Computed values

## Sc-Os-Pb compound Sc4Os3Pb (space group Im-3m)
PBEsol results
bulk modulus: 154 GPa

## ordered RuGe0.4375Si0.5625 (space group R3)
r2SCAN results
bulk modulus: 205 GPa

## NaHg5 (space group Immm)
r2SCAN results
bulk modulus: 26 GPa

## ordered W0.5Mo0.5O3 (space group Pc)
r2SCAN+U results
bulk modulus: 39 GPa